r²SCAN gives SnZrCu2 [P63/mmc, #194] a bulk modulus of 128 GPa.

r²SCAN predicts that Sc2Rh5Si [Cmmm] has a bulk modulus of 199 GPa.

r2SCAN+rVV10 predicts that MgZnTe2 [Pmn21] has a bulk modulus of 45 GPa.

r²SCAN gives MoY2O5 [Pnma, #62] a bulk modulus of 200 GPa.

r2SCAN+U predicts that VTiLi2O5 [P4/nmm, #129] has a bulk modulus of 97 GPa.

r²SCAN predicts that Zn10YCa [Pmmm, #47] has a bulk modulus of 82 GPa.

r2SCAN+rVV10 gives Ag8Hg4Ge3NbTe8S8 [C2] a bulk modulus of 39 GPa.

r²SCAN predicts that NaNiAsO4 [R-3] has a bulk modulus of 80 GPa.